Computed values

Formula  Symmetry  Theory  Density of states within about 0.4 eV of the Fermi level [states/eV per atom]  Spin polarisation near the Fermi level [%]  Largest spin moment on one atom [μB]
LaCr2Ge2C  P4/mmm  MN15-L  0.502  64.61  2.783